Computed values

The reaction Ni* + F* + HBr(g) → NiBr* + HF(g) at a top Ni atom (originally bonded to 5 F) on NiF₂(110) (1.20 nm² surface cell) was studied in rev-vdW-DF2//r2SCAN+rVV10 (remark: not checked against measurements; a state may be metastable; its electronic state is in doubt), where its reaction energy of ligand uptake equals -0.19 eV.

The reaction Fe* + Cl* + HI(g) → FeI* + HCl(g) at a top Fe atom (originally bonded to 5 Cl) on FeCl₂(101̄4) (1.50 nm² surface cell) was studied in RPBE//r2SCAN+rVV10 (remark: not checked against measurements; its electronic state is in doubt), where its reaction energy of ligand uptake equals 0.01 eV.

The reaction Hf(Me2amd)2* + F* + H(Me2amd)(g) → Hf(Me2amd)3* + HF(g) (Me2amd = N,N'-dimethylacetamidinate) at a top Hf atom (originally bonded to 6 F; already out on the surface, 6.3 Å from its lattice site) on fluorinated (1̄11) facet of m-HfO₂ carrying 18.3 F per square nanometre (on a reconstructed surface, cell area 1.31 nm²) was studied in HSE06-D3(BJ)//r2SCAN+rVV10 (remark: not checked against measurements; includes a rearrangement of the surface; the surface has many rebuilt forms, and lower ones may exist; the surface is metastable, as it has a lower form), where its reaction energy of ligand uptake equals 0.51 eV.

The reaction Ba* + PMe3(g) → Ba(PMe3)* at a top Ba atom (originally bonded to 7 F) on BaF₂(111) (1.48 nm² surface cell) was studied in HSE06-D3(BJ)//r2SCAN+rVV10 (remark: not checked against measurements), where its reaction energy of ligand uptake equals -0.66 eV.

The reaction Mg* + Cl* + Hdmae(g) → Mg(dmae)* + HCl(g) (dmae = 2-dimethylaminoethoxide) at a top Mg atom (originally bonded to 5 Cl) on MgCl₂(101̄4) (1.56 nm² surface cell) was studied in rev-vdW-DF2//r2SCAN+rVV10 (remark: not checked against measurements), where its reaction energy of ligand uptake equals -0.67 eV.

The reaction Ti(acnac)* + Hacnac(g) → Ti(acnac)2* + H* (on O) (acnac = 4-iminopent-2-en-2-olate) at a top Ti atom (originally bonded to 5 O) on bare anatase TiO₂(101) (1.55 nm² surface cell) was studied in rev-vdW-DF2//r2SCAN+rVV10 (remark: not checked against measurements; a state may be metastable; crowded by its periodic images; the last uptake includes an O atom's return to its site), where its reaction energy of ligand uptake equals -0.36 eV.

Within r2SCAN+rVV10, the reaction Ca* + Htfac(g) → Ca(tfac)* + H* (on O) (tfac = trifluoroacetylacetonate) at a top Ca atom (originally bonded to 5 O) on bare CaO(100) (1.37 nm² cell) (remark: not checked against measurements) is found to have a reaction energy of ligand uptake of -2.65 eV.

The reaction Ca* + F* + Si(CH3)3(OCH3)(g) → Ca(OCH3)* + SiF(CH3)3(g) at a top Ca atom (originally bonded to 7 F) on CaF2(111) (1.52 nm² cell) was studied in RPBE//r2SCAN+rVV10 (remark: not checked against measurements), where its reaction energy of ligand uptake equals 0.28 eV.

The reaction Fe(acac)2* + F* + Sn(acac)2(g) → Fe(acac)3* + SnF(acac)(g) at a top Fe atom (originally bonded to 5 F) on FeF3(01-12) at its fivefold site (1.33 nm² cell) was studied in rev-vdW-DF2//r2SCAN+rVV10 (remark: not checked against measurements; a state may be metastable; crowded by its periodic images), where its reaction energy of ligand uptake equals 0.90 eV.

Within r2SCAN+rVV10, the reaction Al(NMe2)2* + F* + HNMe2(g) → Al(NMe2)3* + HF(g) at a top Al atom (originally bonded to 3 F and 3 O) on fluorine-passivated α-Al₂O₃(0001) with 10.2 fluorine atoms per nm² (on a reconstructed surface, cell area 1.37 nm²) (remark: not checked against measurements; a state may be metastable; the surface has many rebuilt forms, and lower ones may exist) is found to have a reaction energy of ligand uptake of 1.66 eV.

The reaction Al(HCOO)2* + F* + HCOOH(g) → Al(HCOO)3* + HF(g) at a top Al atom (originally bonded to 6 F) on α-AlF₃(011̄2), six-coordinated site (1.92 nm² surface cell) was studied in HSE06-D3(BJ)//r2SCAN+rVV10 (remark: not checked against measurements; a state may be metastable), where its reaction energy of ligand uptake equals 0.28 eV.

Within RPBE//r2SCAN+rVV10, the reaction Cu* + Cl* + CH3COOH(g) → Cu(CH3COO)* + HCl(g) at a top Cu atom (originally bonded to 4 Cl) on CuCl₂(001) (1.67 nm² surface cell) (remark: not checked against measurements; a lower magnetic state may exist; its electronic state is in doubt) is found to have a reaction energy of ligand uptake of 1.09 eV.

Within RPBE//r2SCAN+rVV10, the reaction Ge(HCOO)* + HCOOH(g) → Ge(HCOO)2* + H* (on O) at a top Ge atom (originally bonded to 5 O) on uncovered (110) surface of GeO₂ in the rutile structure (1.43 nm² surface cell) (remark: not checked against measurements; a state may be metastable; sensitive to the slab's thickness) is found to have a reaction energy of ligand uptake of 0.90 eV.

The reaction Mg* + F* + Al(CH3)3(g) → Mg(CH3)* + AlF(CH3)2(g) at a top Mg atom (originally bonded to 3 O and 3 F) on fluorinated MgO(111), with 13.1 F per nm² (1.22 nm² cell) was studied in HSE06-D3(BJ)//r2SCAN+rVV10 (remark: not checked against measurements), where its reaction energy of ligand uptake equals 0.91 eV.

Within r2SCAN+rVV10, the reaction La(NMe2)2* + Cl* + HNMe2(g) → La(NMe2)3* + HCl(g) at a top La atom (originally bonded to 8 Cl) on LaCl₃(101̄0) (1.96 nm² surface cell) (remark: not checked against measurements; a state may be metastable) is found to have a reaction energy of ligand uptake of 1.96 eV.

Within HSE06-D3(BJ)//r2SCAN+rVV10, the reaction Y* + F* + Ga(NMe2)3(g) → Y(NMe2)* + GaF(NMe2)2(g) at a top Y atom (originally bonded to 3 O and 3 F) on fluorinated bixbyite Y2O3(111), with 3.1 F per nm² (1.94 nm² cell) (remark: not checked against measurements) is found to have a reaction energy of ligand uptake of 1.20 eV.

Within RPBE//r2SCAN+rVV10, the reaction Zr(CH3CN)* + CH3CN(g) → Zr(CH3CN)2* at a top Zr atom (originally bonded to 6 F) on β-ZrF4(100) (1.54 nm² cell) (remark: not checked against measurements) is found to have a reaction energy of ligand uptake of 0.02 eV.

The reaction GaI* + Cl* + HI(g) → GaI2* + HCl(g) at a top Ga atom (originally bonded to 3 N and 2 Cl) on GaN(0001), with three Cl for every four top Ga atoms (1.05 nm² cell) was studied in rev-vdW-DF2//r2SCAN+rVV10 (remark: not checked against measurements; a state may be metastable; the polar slab has an unscreened field), where its reaction energy of ligand uptake equals 2.96 eV.

Within r2SCAN+rVV10, the reaction Hf* + F* + C2H6(g) → Hf(C2H5)* + HF(g) at a top Hf atom (originally bonded to 6 F) on amorphous HfOF₂ (1.39 nm² surface cell) (remark: not checked against measurements; a state may be metastable; one site of one small amorphous model) is found to have a reaction energy of ligand uptake of 2.39 eV.

The reaction Sn* + en(g) → Sn(en)* (en = ethylenediamine) at a top Sn atom (originally bonded to 6 F) on SnF4(001) (1.65 nm² cell) was studied in rev-vdW-DF2//r2SCAN+rVV10 (remark: not checked against measurements), where its reaction energy of ligand uptake equals -2.73 eV.

The reaction Sr* + F* + HBr(g) → SrBr* + HF(g) at a top Sr atom (originally bonded to 7 F) on SrF2(111) (1.29 nm² cell) was studied in RPBE//r2SCAN+rVV10 (remark: not checked against measurements), where its reaction energy of ligand uptake equals -0.07 eV.

The reaction Sn(tfac)2* + F* + Htfac(g) → Sn(tfac)3* + HF(g) (tfac = trifluoroacetylacetonate) at a top Sn atom (originally bonded to 5 O and 1 F) on fluorinated (110)-oriented rutile SnO₂ with a surface fluorine concentration of 9.3 atoms nm⁻² (1.29 nm² surface cell) was studied in ωB97M-V//r2SCAN+rVV10 (remark: not checked against measurements; a state may be metastable; crowded by its periodic images; sensitive to the slab's thickness), where its reaction energy of ligand uptake equals -0.16 eV.

The reaction Ga* + F* + SiBr4(g) → GaBr* + SiFBr3(g) at the added Ga atom (originally bonded to 6 F) on GaF₃(011̄2) with one added GaF₃ unit (2.01 nm² surface cell) was studied in r2SCAN+rVV10 (remark: not checked against measurements), where its reaction energy of ligand uptake equals -0.98 eV.

The reaction Zr(OH)3* + F* + H2O(g) → Zr(OH)4* + HF(g) at the added Zr atom (originally bonded to 6 F) on β-ZrF₄(100) with one ZrF₄ adunit (1.54 nm² surface cell) was studied in r2SCAN+rVV10 (remark: not checked against measurements), where its reaction energy of ligand uptake equals 0.30 eV.